Computed values

When a Ga atom (bonded to 5 O; 3.53 Å from the defect) at an O vacancy holding one H (charge -1; as H on metal; the missing O was bonded to 2 Ga and 1 Zn; nearest metals In at 2.0 Å, In at 2.1 Å, In at 2.4 Å, Ga at 2.8 Å and Ga at 3.5 Å) in amorphous-phase InGaZnO$_4$ is calculated with LAK on r²SCAN geometries (remark: such values missed their lab check; a learned potential made the glass; it may ionize in a larger cell; metals trap two of the electrons, and in HSE06 such forms are almost never as stable as charge +1), the quadrupole coupling C_Q of ⁷¹Ga is 30.1 MHz.